DFT results

The ligand transfer F* + SiCl4 → Cl* + SiFCl3, which hands Cl to a top In atom (originally bonded to 6 F; already with 2 Cl in place of as many F) on (01$\bar{1}$2) surface of InF$_3$ (1.17 nm² supercell) was studied in r2SCAN+rVV10 (remark: not checked against measurements), where its adsorption energy before reaction (negative if bound) equals -0.48 eV.
gallium in place of an tantalum atom in amorphous Ta$_{50}$N$_{32}$O$_{18}$ (arithmetic mean over sites) was studied in DFT-r2SCAN (remark: not checked against measurements; a learned potential made the glass; other atoms move most in some hops; some hops don't start from their lowest state; some hops end in hardly any well; sites were chosen for an easy hop of the host's atom), where its migration barrier into a neighboring Ta vacancy equals 0.78 eV.
Within r2SCAN+rVV10, sodium- and boron-codoped wurtzite ZnO, with 16.7% and 16.7% of cation sites occupied, respectively (σ = 0, single SQS configuration, Zn$_{32}$Na$_8$B$_8$O$_{48}$) is found to have a mean Born effective charge of Zn, ⊥ c of 2.02 e, a mean Z*$_∥$(Zn), parallel to c of 2.10 e, a mean Born effective charge of Na, ⊥ c of 1.03 e, a mean Z*$_∥$(Na), parallel to c of 1.06 e, a mean Born effective charge of B, ⊥ c of 2.22 e and a mean Z*$_∥$(B), parallel to c of 2.46 e.
Within RPBE//rev-vdW-DF2, H adatom on Al/Rh-terminated RhAl(110) pre-dosed with AlCl at 4.9 nm⁻² (supercell area of 1.01 nm²) (remark: the same calculation in rev-vdW-DF2 missed its lab check on clean surfaces) is found to have a formation energy referenced to gas-phase H$_2$ of -0.20 eV and a coverage-induced change in adsorption energy from the clean surface (positive if weaker) of 0.16 eV.
an N vacancy near the interface of Si3N4 on GaN(1-100) (6.3 Å into the GaN from interface 2, at a site bonded to 4 Ga, Fermi level at the VBM of GaN, against N2 molecules) was studied in DFT-r2SCAN (remark: one site in one model; not checked against measurements), where its formation energy of the defect with charge q = +1 equals 1.85 eV, its formation energy of the defect with charge q = 0 equals 4.20 eV and its formation energy of the defect with charge q = -1 equals 6.73 eV.
Ge-doped Σ7 (0001) twist grain boundary in hcp Ru (Γ = 1/1.33 atoms/nm²) was studied in DFT-PBEsol (remark: the same calculation in r2SCAN missed its lab check), where its energy change on moving the solute from a substitutional site in bulk Ru to the most stable segregation site equals -0.72 eV.
Within DFT-r2SCAN, B in an interstitial position in cubic CeO$_2$ is found to have a Bader charge of the B atom in charge state +3 of 2.37 e.
a near-interface Ge dangling bond backed by three Ge, GeO$_2$ on Ge(001) (0.9 Å into the Ge from interface 1, total charge 0, reaction: among the atoms of Ge• + NH3, a step that breaks Ge-Ge and N-H and forms Ge-H and Ge-N) was studied in DFT-r2SCAN (remark: one path at one site in one model; a more direct path may be much lower; may include a change elsewhere in the stack; more than one step, with one saddle converged; only H's modes are counted; not checked against measurements), where its vibrational zero-point term in the forward activation barrier for ¹H equals -0.201 eV, its forward-barrier shift from zero-point motion with deuterium equals -0.142 eV, its zero-point vibrational energy correction to the reverse activation barrier, ordinary hydrogen (¹H) equals -0.051 eV, its zero-point contribution to the barrier of the back reaction with deuterium equals -0.036 eV, its ZPE correction to the reaction energy (H) equals -0.150 eV and its ZPE correction to the reaction energy (D) equals -0.106 eV.
TS2 (GaCl$_2$(H$_2$O)-OGa(OH)$_2$(H$_2$O) + H$_3$PO$_4$, Ga–O cleavage, Ga$_2$O$_3$ cluster model, aq.) (3 further explicit waters, etchant at 1 mol/L, a path on which the metal first binds the new group; at this point: Ga-O breaks) was studied in B3LYP-D4/C-PCM, where its internuclear distance of the scissile Ga–O bond to the leaving group equals 2.543 Å and its magnitude of the unstable-mode frequency equals 102 1/cm.
Within DFT-HSE06, interstitial O near the interface of amorphous HfO2 on amorphous In2O3 (0.3 Å into the amorphous HfO2 from interface 2, bonded to 1 Hf + 2 O at charge +2, bonded to 3 Hf at charge -2) (remark: one site in one model; this method missed its lab check) is found to have a Fermi contact coupling of 17O at the atom carrying the most spin, charge state +1 of -53.1 MHz.
Within r2SCAN+rVV10, a C atom (bonded to H, 2 C and Pt) of intact adsorbed Pt(MeCp)Me3 on bare (110) face of GaAs (areal coverage of 0.74 per square nanometer) (remark: partly dissociated, with a bond stretched by over 18%) is found to have a length of the C–H bond of 1.08 Å, a shortest C–C bond of 1.41 Å, a longest C–C bond of 1.48 Å, a length of the C–Pt bond of 2.29 Å and a z coordinate relative to the highest non-hydrogen atom of the slab without adsorbate of 1.5 Å.
a parallel-stacked CdCl$_2$ (top)/HfSe$_2$ (bottom) bilayer in the AbC BcA configuration (bottom-up stacking notation, uppercase anions, strained into a commensurate 1×1 cell) was studied in HSE06 on r2SCAN+rVV10 geometries (remark: not checked against measurements), where its E$_{VBM}$(Γ) − E$_{vac}$ (top side) equals -6.130 eV, its fraction of the VBM state localized on layer 1 from the bottom equals 100 %, its fraction of the VBM state localized on layer 2 from the bottom equals 0.00 %, its vacuum-aligned CBM at M (top-side vacuum reference) equals -4.770 eV, its projected weight of the lowest-energy conduction band state on layer 1 from the bottom equals 100 % and its projected weight of the lowest-energy conduction band state on layer 2 from the bottom equals 0.00 %.
the gas-phase dissociative ionization e⁻ + P(NEtMe)2(OH) → P(NEtMe)(OH) + NEtMe⁺ (rearranged) + 2 e⁻ was studied in PBE0-D3(BJ)//ωB97X-D3(BJ) (remark: not checked against measurements), where its E$_{th}$ (thermochemical, 0 K) equals 8.17 eV.
H interstitial in amorphous In-Sn-Zn-O (In:Sn:Zn = 3:1:2) (averaged across sites) was studied in DD-PBE0 (remark: a learned potential made the glass; not checked against measurements; in r2SCAN it would probably ionise first at some sites; a larger cell would probably lower r2SCAN's barrier at some sites), where its minimum single-hop migration barrier of H among metal sites, q = -1 equals 0.82 eV.
Within r2SCAN with a full core hole, an O atom (neighbours Ga at 1.84 Å (which has 4 O), Ga at 1.89 Å (4 O), Ga at 1.93 Å (4 O)) in amorphous Ga2O3 (defect-free, quenched sample 7, 1 eV broadening, energy scale calibrated to ZnO's measured peak) (remark: such values missed their lab check; a learned potential made the glass) is found to have a X-ray absorption onset E$_{onset}$ at the O K edge (0.25 Mb criterion) of 532.98 eV, a center of gravity of the O K-edge absorption from 528 to 548 eV of 538.83 eV, a 1st peak energy in O K-XANES (of 2 peaks) of 534.3 eV and an O K-edge photoabsorption peak location (no. 2 of 2) of 538.5 eV.
a Ga vacancy with added H near the interface of SiO2 on the polar faces of GaN (3.3 Å into the GaN from interface 1, the Ga face, (0001), of GaN against SiO2) was studied in HISS (remark: one site in one model; the defect moves or rebonds away from this site; an unsure charge correction; the same calculation in HSE06 missed its lab check), where its E$_t$ − E$_v$ (+4/0), GaN equals 0.64 eV.
Within HSE06 on r2SCAN geometries, an In atom (bonded to 5 O at 2.09 to 2.24 Å) in a-In–Ga–Zn–O with cation ratio In:Ga:Zn = 10:1:1 (quenched, defect-free, sample ID 6) (remark: such values missed their lab check, which had only other elements; a learned potential made the glass) is found to have a ¹¹⁵In nuclear quadrupole coupling constant (C_Q) of 354 MHz.
Within HSE06 ΔSCF on r2SCAN+rVV10 geometries, a surface Si atom (bonded to 3 Si, and to N of the adsorbate; 0.4 Å below the adsorbate-free surface's top heavy atom; one of 2 alike) beside intact adsorbed Hf(NEtMe)4 on adsorbate-free Si(100) with buckled Si-Si dimers in a p(2×2) arrangement (areal coverage of 0.42 per square nanometer) (remark: its lab check passed, but had no case like this) is found to have a Si 2p3/2 core-level binding energy (CLBE, from the surface's pre-adsorption vacuum level, aligned to one measured peak) of 104.76 eV and a Si 2p3/2 core-level shift with respect to the substrate line of 0.46 eV.
a ferroelectric Pca2_1 Hf$_{0.5}$Zr$_{0.5}$O$_2$(001) film sandwiched between Ti-terminated TiN(111) electrodes under short-circuit conditions (8 cation planes thick, ordered alloy, rock-salt TiN strained to fit the film, abrupt single-domain model, polarization counted from cubic fluorite, with 1/2 O added and 1/2 H added for each outermost cation at its top interface, polarized toward the top interface) was studied in r2SCAN+rVV10 (remark: not checked against measurements; the reference film became distorted at an interface; includes any change in the interface's reconstruction), where its interface hydroxylation energy vs. O$_2$ and H$_2$ at 0 K, without corrections equals -6.31 eV per OH added.
Within DFT-r2SCAN, a complex of a substitutional N impurity at the O site and a substitutional Ga impurity at the Ge site in rutile GeO$_2$ (No. 136) (charge +4, C1 symmetry, further mode above the host's phonon bands: the 3rd highest of 3, largest on an O with 3 Ge as neighbours) is found to have a harm. freq. of 887 1/cm.
atomic Si on the Al-terminated NiAl(100) surface (1.5 Si atoms/nm², most stable site) was studied in rev-vdW-DF2 (remark: this method missed its lab check on pure metals; the clean slab may be magnetic), where its adsorption energy of Si from solid Si, negative for exothermic adsorption equals -0.80 eV.
Al on W's site in amorphous W64B20N16 (mean over sites) was studied in PBEsol on r2SCAN geometries (remark: not checked against measurements; a learned potential made the glass; other atoms move most in some hops; only 2 sites gave a value; sites were chosen for an easy hop of the host's atom), where its relative activation energy for vacancy hopping vs W (barrier difference less binding) equals -0.74 eV.
Within r2SCAN on HSE06 geometries, a substitutional Mo impurity at the Zr site in monoclinic ZrO$_2$ (charge 0, spin 1, about C1 symmetry, nucleus: Zr with 7 O at 2.05 to 2.28 Å, 3.43 Å from the atom with the most spin) (remark: hardly checked against measurements for such a metal; the isotropic part is numerically unsure by about 3 MHz; the isotropic part lacks core polarization; in a test radical the isotropic part was over 25% off the all-electron value) is found to have an isotropic hyperfine parameter a for zirconium-91 of -4.14 MHz.
Within DFT-r2SCAN, an O atom (neighbours Ga at 1.98 Å (which has 5 O), Ga at 2.03 Å (5 O), In at 2.22 Å (6 O), In at 2.24 Å (6 O)) in amorphous oxide of In and Ga in the atomic ratio 3:1 (quenched, defect-free, sample ID 7) (remark: not checked against measurements; a learned potential made the glass) is found to have an O 1s binding energy shift in the initial-state approximation, relative to the O mean in the pristine film of 0.25 eV.
Within TASK on r2SCAN geometries, Be-doped InSb (F-43m, 2.3×10²⁰ cm⁻³, 1.56% of In sites substituted) (periodically repeated neutral impurity, at the pure host's r2SCAN+rVV10 lattice constants, SOC not included) (remark: not checked against measurements) is found to have an rms hole–impurity matrix element times supercell volume at momentum transfer 0.42 Å⁻¹, 0.18 eV from the band edge of 22 eV Å³.
Within ωB97M-V/SMD//B3LYP-D4, the aqueous SiH(GeH$_3$)$_2$-OH + F⁻ reaction (Si–O cleavage, SiGe cluster model) (associative attack at 1 molar etchant, with 3 more water molecules included explicitly) (remark: this method missed its lab check; rough, as its top isn't a saddle) is found to have a maximum Gibbs energy rise from the reactants or any minimum to a later transition state at 25 °C of 88.6 kJ mol⁻¹, a log10(k$_{Eyring}$/s⁻¹) per bond at 25 °C with 1 mol/L etchant of -2.7 and a base-10 logarithm of the second-order rate constant per bond in L/(mol·s) from the Eyring equation at 25 °C and infinite dilution of -2.7.
Within LC-ωPBE-D3(BJ)/SMD//B3LYP-D4, the aqueous cleavage of the Si-N bond of Si(OSi(OH)3)(OH)2-NHSiH3 (a cluster model of nitride with silica on it) by H2F3⁻ (associative attack at 1 molar etchant, with 3 more water molecules included explicitly) (remark: this method missed its lab check; the change with temperature is unreliable; ωB97M-V's Si-N barriers are far below those from measured etch rates) is found to have a log10(k$_{Eyring}$/s⁻¹) per bond at 80 °C with 1 mol/L etchant of 4.7.
A Ga atom (bonded to 4 O; to 5 O without the defect; 2.41 Å from the defect) at an O vacancy with one H 2.2 Å away (charge -1; as H on metal; the missing O was bonded to 2 Ga and 1 Zn; the metals nearest to the vacant site are Ga at 1.2 Å, Zn at 1.9 Å, Ga at 2.4 Å, Ga at 2.7 Å and Zn at 3.1 Å) in amorphous oxide of Ga and Zn in the atomic ratio 2:1 was studied in LAK on r2SCAN geometries (remark: such values missed their lab check; a learned potential made the glass; metals trap two of the electrons), where its nuclear quadrupole coupling constant C_Q of ⁷¹Ga equals 17.3 MHz.
an anatase cell of 16 TiO$_2$ units with 1 In and 1 Sb occupying Ti positions (energetically most favorable arrangement found, stress-free cell (P1), referred to ideal anatase axes with a ≤ b, mechanically clamped single-domain response at 0 K) was studied in DFT-PBEsol (remark: the same calculation in r2SCAN+rVV10 missed its lab check; functionals disagree on whether it's polar; the cell is polar, so this may be a frozen ferroelectric's response), where its average static permittivity ⟨ε$_s$⟩ equals 51.1, its static k-value in the a direction equals 65.0, its b-axis static dielectric constant equals 61.9 and its c-axis static dielectric constant equals 26.2.
Co_i in amorphous Y$_2$O$_3$ (q = 0 e, averaged over the simulation cells) was studied in DFT-r2SCAN (remark: a learned potential made the glass), where its Bader charge of Co at the highest-energy point of the migration path equals 0.14 e, its M$_{tot}$ (migration transition state) equals 1 Bohr magnetons, its Co nearest-neighbor distance at the top of the migration barrier equals 1.81 Å and its strain energy of the amorphous host at the migration saddle point equals -0.60 eV.
The reaction OH* → O* + H* (ligand's decomposition on a metal; following H2O → OH* + H) on clean Ta(110) (1.23 nm² supercell) was studied in transition-state theory on r2SCAN+rVV10 (remark: not checked against measurements), where its log10[k(100 °C)/s⁻¹] equals 5.1, its log10[k(200 °C)/s⁻¹] equals 6.8, its log10[k(300 °C)/s⁻¹] equals 8.0 and its log10[k(400 °C)/s⁻¹] equals 8.7.
Within r2SCAN+rVV10, pseudomorphic Mg on bare cubic TaN(100) (2 monolayers) (remark: includes a change of the substrate itself; a soft, vacancy-free slab, unlike the real crystal) is found to have a min. distance, first deposited layer to substrate nitrogen atoms of 2.43 Å.